Calculated properties

Sc₂YInN₄ in #25 / PW91 / hole eff. mass (directional harmonic avg.): 0.379 m₀
TiSi₃C₄ in #156, -4.5% strain applied along the [11-20] axis / GFN1-xTB (tight binding) / hole eff. mass (directional harmonic avg.): 1.261 m₀ / energy difference ΔE with respect to the unstrained lattice: 22.41 meV atom⁻¹ / σ (uniaxial, tension positive): -14.20 GPa
InNO₄ in #154, -1% strain applied along the [11-20] axis / GGA-PBE (remark: doubtful) / hole eff. mass (directional harmonic avg.): 7.369 m₀
GaPSe₄ in #82, -3.6% biaxial strain parallel to (001), zero out-of-plane strain / RPBE / hole eff. mass (directional harmonic avg.): 0.786 m₀ / energy difference ΔE with respect to the unstrained lattice: 7.463 meV atom⁻¹ / direction-averaged in-plane stress σip (positive for tension): -1.076 GPa
Hf₂TiSiO₈ in #119 / r²SCAN / hole eff. mass (directional harmonic avg.): 5.268 m₀
molybdenum diselenide, ultrathin sheet / WC / hole eff. mass (directional harmonic avg.): 0.608 m₀
ScYAl2O6 in P-3m1, +0.8% biaxial strain in the (11-20) plane / GGA-PBEsol / hole eff. mass (directional harmonic avg.): 1.159 m₀ / energy difference ΔE with respect to the unstrained lattice: 1.271 meV atom⁻¹ / direction-averaged in-plane stress σip (positive for tension): 2.431 GPa
RbPt2S3 in R-3m / r²SCAN / hole eff. mass (directional harmonic avg.): 1.239 m₀
MgZnO2 in Ima2 / vdW-DF-C09 / hole eff. mass (directional harmonic avg.): 0.776 m₀
ScCu₂AlO₄ in #164 / PBE+U+D3(BJ)-ATM / hole eff. mass (directional harmonic avg.): 2.574 m₀ / VRH shear modulus G: 51.42 GPa / VRH Young's modulus: 138.3 GPa / elastic constant C11: 226.5 GPa / elastic constant C12: 76.19 GPa
CaSn3O4 in Cm, at 2 GPa / r2SCAN+rVV10 / hole eff. mass (directional harmonic avg.): 1.140 m₀
InScF₆ in #164 / GGA-PBE (remark: doubtful) / hole eff. mass (directional harmonic avg.): 3.711 m₀
GeCS4 in I-4 / GGA-PBEsol / hole eff. mass (directional harmonic avg.): 0.461 m₀ / VRH shear modulus G: 25.09 GPa / VRH Young's modulus: 60.78 GPa / elastic constant C11: 66.41 GPa / elastic constant C12: 2.53 GPa
ZrTiCl8 in P2 / LDA (remark: doubtful) / hole eff. mass (directional harmonic avg.): 1.362 m₀
InAl2BN4 in Pm, on the lattice of GaAl2BN4 / GGA-PBEsol / hole eff. mass (directional harmonic avg.): 0.925 m₀
Pb₂Zn₂S₃Se in #156 / GGA-PBEsol / hole eff. mass (directional harmonic avg.): 0.675 m₀